Calculations on the Co(CH2CHCH2)(CO)3* fragmentation step giving Co(CH2CHCH2)(CO)2* + CO* on a CoSi(100) slab with an Co/Si mixed termination with optB88-vdW//rev-vdW-DF2 (remark: this method puts whole depositions too far uphill) yield a reaction energy with each species adsorbed separately of -1.92 eV.